intermetallic Sc$_6$Zn$_2$Al (space group Immm) / r2SCAN / bare Drude plasma energy 1.55 eV / lowest of the three principal unscreened plasma energies 1.32 eV / lowest plasmon frequency 13.27 eV / −ε$_1$/ε$_2$ at 633 nm 0.32 / absorptance averaged over the solar spectrum in the opaque limit 41 % / visible light transmittance of a 10 nm film 31 %
lanthanum tin oxide (La$_2$SnO$_5$) (space group Pbam) / r²SCAN shifted to the HSE06 gap / RI (long-wavelength limit) 2.10 / optical dielectric constant 4.41 / refractive index n (λ = 589 nm) 2.15 / birefringence Δn at long wavelengths 0.103 / 589 nm birefringence 0.103 / Abbe coefficient 34